Simulation summary

r²SCAN run on layered hexagonal (held flat) AlN with Li on 12.5% of the cation sites and P on 12.5% of the cation sites, stress-free, one quasi-random Al36Li6P6N48 cell (remark: not checked against measurements) finished: unit-cell edge length a = 3.290 Å, cell length c = 4.110 Å
PBEsol run on Ruddlesden-Popper-type Ba4Ti3O10, stress-free, space group Fmm2, the ideal Ruddlesden-Popper cell's axes a ≤ b finished: unit-cell edge length a = 3.999 Å, length of lattice vector b = 3.999 Å, unit-cell dimension c = 29.002 Å, cell volume per formula unit = 231.85 Å^3
LDA run on (Ti, Li)-codoped rock-salt MgO (1 Ti and 2 Li replacing Mg, 16 formula units), lowest arrangement found, stress-free, space group I4/mmm, pseudocubic axes a ≤ b ≤ c (remark: not checked against measurements) finished: unit-cell edge length a = 4.129 Å, length of lattice vector b = 4.165 Å, unit-cell dimension c = 4.165 Å, cell volume per formula unit = 17.91 Å^3
PBEsol run on ZrO2 (polar orthorhombic, No. 29) doped with Ge and Ti on 6.25% and 6.25% of the cation sites respectively, stress-free, one quasi-random Zr28Ge2Ti2O64 cell (remark: not checked against measurements; the polar phase is strongly distorted) finished: unit-cell edge length a = 5.278 Å, unit-cell dimension along the b axis = 5.008 Å, cell length c = 5.047 Å
r²SCAN run on Al0.75Sc0.25N in the flat-layer P6_3/mmc-type hexagonal structure (planarity imposed), with Ca on 8.33% and Zr on 8.33% of cation sites, stress-free, one quasi-random Al28Sc12Zr4Ca4N48 cell (remark: not checked against measurements) finished: unit-cell edge length a = 3.498 Å, cell length c = 4.385 Å
r2SCAN+rVV10 run on layered hexagonal (held flat) GaN with Fe on 8.33% of the cation sites, stress-free, one quasi-random Ga44Fe4N48 cell (remark: not checked against measurements) finished: unit-cell edge length a = 3.311 Å, cell length c = 4.674 Å
LDA run on perovskite (BaZrO3)_8 cell with In occupying 1 and Ta occupying 1 of the Zr positions, lowest arrangement found, stress-free, space group P-1, pseudocubic axes a ≤ b ≤ c (remark: not checked against measurements; its symmetry isn't settled) finished: unit-cell edge length a = 4.124 Å, length of lattice vector b = 4.138 Å, unit-cell dimension c = 4.146 Å, cell volume per formula unit = 70.74 Å^3, average M–X–M angle between connected octahedra = 172.5 degrees
LDA run on oxygen-deficient layered hexagonal Zn0.67Mg0.33O (no buckling allowed) with Li at a cation fraction of 8.33% compensated by vacancies at 4.17% of the oxygen positions, stress-free, one quasi-random Zn28Mg16Li4O46 cell (remark: not checked against measurements) finished: unit-cell edge length a = 3.416 Å, cell length c = 4.269 Å
LDA run on perovskite BaTiO3 with 1 W for Ti and 1 Ba vacancy in 8 formula units, lowest arrangement found, stress-free, space group R3m, pseudocubic axes a ≤ b ≤ c (remark: not checked against measurements) finished: unit-cell edge length a = 3.939 Å, length of lattice vector b = 3.939 Å, unit-cell dimension c = 3.939 Å, cell volume per formula unit = 61.12 Å^3, average M–X–M angle between connected octahedra = 174.2 degrees
LDA run on Be/Hf co-substituted wurtzite GaN with cation-site fractions of 16.7% Be and 16.7% Hf, stress-free, one quasi-random Ga32Be8Hf8N48 cell (remark: not checked against measurements) finished: unit-cell edge length a = 3.173 Å, cell length c = 5.032 Å
r²SCAN run on zinc blende GaN with Li on 4.17% of the cation sites and Ta on 4.17% of the cation sites, stress-free, one quasi-random Ga44Li2Ta2N48 cell (remark: not checked against measurements) finished: unit-cell edge length a = 4.517 Å
PBEsol run on hexagonal wurtzite Zn0.67Mg0.33O with 8.33% anion-site S doping, stress-free, one quasi-random Zn32Mg16O44S4 cell (remark: not checked against measurements) finished: unit-cell edge length a = 3.287 Å, cell length c = 5.261 Å
r²SCAN run on ZnO in the NaCl (B1) structure with 4.17% aluminum on the metal sites and compensating metal vacancies on 2.08% of them, stress-free, one quasi-random Zn45Al2O48 cell finished: unit-cell edge length a = 4.255 Å
r2SCAN+rVV10 run on AlN in the flat-layer P6_3/mmc-type hexagonal structure (planarity imposed), with Ga on 16.7% and Lu on 16.7% of cation sites, stress-free, one quasi-random Al32Ga8Lu8N48 cell (remark: not checked against measurements) finished: unit-cell edge length a = 3.393 Å, cell length c = 4.367 Å
LDA run on rutile TiO2 supercell (8 formula units) containing 1 oxygen vacancy and 2 Ga substituting for Ti, lowest arrangement found, (101) film clamped to the lattice of SnO2, space group P1, the ideal rutile cell's axes (remark: not checked against measurements; for one orientation of the dopants; the film keeps a shear from its dopants' order) finished: unit-cell edge length a = 4.684 Å, length of lattice vector b = 4.725 Å, unit-cell dimension c = 2.924 Å
PBEsol run on perovskite BaZrO3 with 4 Hf for Zr in 8 formula units, one quasi-random cell, stress-free, space group P2/m, pseudocubic axes a ≤ b ≤ c (remark: not checked against measurements; its symmetry isn't settled) finished: unit-cell edge length a = 4.164 Å, length of lattice vector b = 4.164 Å, unit-cell dimension c = 4.176 Å, cell volume per formula unit = 72.41 Å^3, average M–X–M angle between connected octahedra = 174.4 degrees